Calculated properties

Formula, Symmetry, Case, Functional, Remark, Formation energy from the elements [eV atom⁻¹]
TiAu2, P6/mmm, -, RPA@r2SCAN, doubtful: it includes the strain energy of another functional's geometry, -0.27
Pt₅SSe₄Te₅, #156, -, rev-vdW-DF2, -, -0.36
MgHg₅S₆, #155, -, r2SCAN+D3(BJ), doubtful: it includes the strain energy of another functional's geometry, -0.40
CrBrI₂, #63, -, r2SCAN, not the ground state; doubtful: it includes the strain energy of another functional's geometry, -0.92
Fe₇InCN, #129, -, SCAN+rVV10, doubtful: it includes the strain energy of another functional's geometry, 0.05
ScPd₆Pb₂, #189, -, r2SCAN-L, -, -0.42
MgZn3Hg2S6, P1, -, r2SCAN, -, -0.85
K₂NaZnF₆, #87, -, PET-MAD-S 1.6 (machine-learned potential), doubtful, -2.68
LaCrSi, #129, -, PBEsol, -, -0.35
LaLuP₂, #123, -, PET-OMat-S (machine-learned potential), -, -1.50
CoPt3GeSi3, Pm, -, r2SCAN, -, -0.58
Au₃Sn₄, #166, -, PBEsol, -, -0.13
CsLaTe₂, #194, -, MACE-MPA-0 (machine-learned potential), -, -1.53
CsNbCl₃, #194, -, PET-OMat-S (machine-learned potential), -, -1.55
Mg₂YAsO₆, #146, R3 atomic arrangement with 23% mixed pairs, mBEEF, -, -2.68
CdSn₄Se₅, #139, -, PBEsol, -, -0.44
Pd₃InSn₂Sb₆, #148, -, r2SCAN, -, -0.21
wolframite-type gallium tantalate, -, -, LAK, -, -2.82
TaNb₆, #139, -, SevenNet-l3i5 (machine-learned potential), -, 0.00
ScTe₃, #63, -, rev-vdW-DF2, -, -0.72
SrBiFeTiO₆, #146, -, r2SCAN, not the ground state, -2.44
InScTl₂Se₄, #10, -, r2SCAN, -, -1.04
Rb₂K₂Zn₂SiGe, #8, Cm atomic arrangement with 67% mixed pairs, PET-MAD-S 1.6 (machine-learned potential), -, -0.15
In₄Al₃N₄Sb₃, #160, -, r2SCAN, -, -0.09
Fe₃Co₃Pt₂Ni₂, #6, -, r2SCAN, doubtful: it includes the strain energy of another functional's geometry, -0.13
Ba₆Pd₅O₁₅, #155, -, vdW-DF2, -, -1.87
Zn3SeTe2, Cc, -, PBEsol, -, -0.48
MgHg2ZnSe4, R3m, -, PET-OMat-S (machine-learned potential), -, -0.56
Re₃Pt₁₂Cu, #123, -, r2SCAN+rVV10, -, 0.02
tantalum dioxide, #225, -, SevenNet-0 (machine-learned potential), -, -2.41
Hf2VTe6, C2/m, -, AM05, doubtful: it includes the strain energy of another functional's geometry, -0.57
NaGaAsH, P63mc, -, HSE06, -, -0.42